Simulation summary

r2SCAN meta-GGA gives Ag$_{3}$Ga$_{2}$Zn$_{3}$ [C2/m, monoclinic] an Im ε$_{inter}$ at ħω = 3 eV of 10 and an Im ε$_{inter}$ at ħω = 5 eV of 2.5.
r2SCAN meta-GGA gives AlCr$_{2}$W [Fm$\bar{3}$m, cubic] a ⟨V$_{Bader}$⟩(W) of 20.0 Å³, a ⟨V$_{Bader}$⟩(Cr) of 12.7 Å³ and a ⟨V$_{Bader}$⟩(Al) of 9.2 Å³.